Calculated properties

At the DFT-r2SCAN level, In2Pb2Bi2Te (R-3m) shows a hyperbolic bandwidth of 0.00 eV, a chroma √(a*² + b*²) of 2, a L* of 90, an a* value of -1, a colour coordinate b* of -2 and a smallest principal plasma frequency ħω_p of 3.78 eV.
At the DFT-r2SCAN level, BaPd (P6_3/mmc, #194) shows a hyperbolic bandwidth of 0.00 eV, a chroma √(a*² + b*²) of 7, a L* of 69, an a* value of 2, a colour coordinate b* of 6 and a smallest principal plasma frequency ħω_p of 1.95 eV.
At the DFT-r2SCAN level, Al2Rh13 (P-1, #2) shows a hyperbolic bandwidth of 0.00 eV, a chroma √(a*² + b*²) of 3, a L* of 90, an a* value of 1, a colour coordinate b* of 3 and a smallest principal plasma frequency ħω_p of 2.71 eV.
At the DFT-r2SCAN level, Ge3Ta3Ti2 (P6_3/mcm, #193) shows a hyperbolic bandwidth of 0.00 eV, a chroma √(a*² + b*²) of 7, a L* of 78, an a* value of -5, a colour coordinate b* of 5 and a smallest principal plasma frequency ħω_p of 1.98 eV.
At the DFT-r2SCAN level, Ca4TlPb3 (Im-3m) shows a hyperbolic bandwidth of 0.00 eV, a chroma √(a*² + b*²) of 26, a L* of 85, an a* value of 2, a colour coordinate b* of 26 and a smallest principal plasma frequency ħω_p of 6.37 eV.
At the DFT-r2SCAN level, Y7In3N2 (Cmmm) shows a hyperbolic bandwidth of 0.00 eV, a chroma √(a*² + b*²) of 2, a L* of 76, an a* value of 2, a colour coordinate b* of 0.0 and a smallest principal plasma frequency ħω_p of 1.94 eV.
At the DFT-r2SCAN level, K5O (Pmmn) shows a hyperbolic bandwidth of 0.00 eV, a chroma √(a*² + b*²) of 26, a L* of 69, an a* value of 14, a colour coordinate b* of 22 and a smallest principal plasma frequency ħω_p of 2.35 eV.
At the DFT-r2SCAN level, Ca5Ir3O12 (P-62m, #189) shows a hyperbolic bandwidth of 0.22 eV, a chroma √(a*² + b*²) of 9, a L* of 56, an a* value of -9, a colour coordinate b* of 1 and a solar absorptance αs (flat surface) of 81 %.
According to r2SCAN+rVV10, SnBi8Se (I4) has a hyperbolic bandwidth of 0.49 eV, a chroma √(a*² + b*²) of 1, a L* of 92, an a* value of 0.00, a colour coordinate b* of 1 and a solar absorptance αs (flat surface) of 21 %.
At the DFT-r2SCAN level, perovskite strontium cobaltite shows a hyperbolic bandwidth of 0.00 eV, a chroma √(a*² + b*²) of 20, a L* of 79, an a* value of -1, a colour coordinate b* of 20 and a smallest principal plasma frequency ħω_p of 4.52 eV.
According to DFT-r2SCAN, AsCuGeSe (R3m, #160) has a hyperbolic bandwidth of 0.00 eV, a chroma √(a*² + b*²) of 4, a L* of 65, an a* value of -2, a colour coordinate b* of -4 and a smallest principal plasma frequency ħω_p of 1.28 eV.
At the DFT-r2SCAN level, LaSTe (P4/nmm, #129) shows a hyperbolic bandwidth of 1.57 eV, a chroma √(a*² + b*²) of 27, a L* of 68, an a* value of 6, a colour coordinate b* of 26 and a smallest principal plasma frequency ħω_p of 1.22 eV.
At the DFT-r2SCAN level, Cu14Si3Zn9 (R3m, #160) shows a hyperbolic bandwidth of 0.00 eV, a chroma √(a*² + b*²) of 2, a L* of 84, an a* value of 2, a colour coordinate b* of 0.0 and a smallest principal plasma frequency ħω_p of 4.17 eV.
At the DFT-r2SCAN level, Al4B2Cr2Si (Cmmm, #65) shows a hyperbolic bandwidth of 0.00 eV, a chroma √(a*² + b*²) of 3, a L* of 87, an a* value of 3, a colour coordinate b* of 1 and a smallest principal plasma frequency ħω_p of 1.85 eV.
According to DFT-r2SCAN, Nb3SeTe7W (R3m, #160) has a hyperbolic bandwidth of 0.00 eV, a chroma √(a*² + b*²) of 4, a L* of 71, an a* value of -4, a colour coordinate b* of 1 and a smallest principal plasma frequency ħω_p of 0.70 eV.
At the DFT-r2SCAN level, CuFS (P-1, #2) shows a hyperbolic bandwidth of 0.00 eV, a chroma √(a*² + b*²) of 25, a L* of 52, an a* value of 14, a colour coordinate b* of 20 and a smallest principal plasma frequency ħω_p of 1.28 eV.